Simulation summary

formula, case, functional, remark, "log10 of the net rate per site in s⁻¹ at 150 °C, ignoring competing reactions", "log10 of the net rate per site in s⁻¹ at 250 °C, ignoring competing reactions", "log10 of the net rate per site in s⁻¹ at 350 °C, ignoring competing reactions"
a-HfO2 with a surface OH coverage of 6.7 per nm², "reaction [C4H4N]* + Hf(NMe2)4 → NMe2* + [C4H4N]Hf(NMe2)3 (Hf(NMe2)4 = tetrakis(dimethylamido)hafnium) at a full inhibitor layer of pyrrole (bound by pyrrole + OH* → C4H4N* + H2O; 3.3 per nm²), 1.19 nm² periodic slab, gas held at 10 Pa", transition-state theory on optB88-vdW//r²SCAN+rVV10, "not checked against measurements; from a constrained structure, not a true saddle; in the adsorbed product the ligand only bridges to the surface; one patch of a glass that a learned potential made; other bonds change too; the constraint may raise the top; with estimated vibrations", -11.9, -11.1, -10.5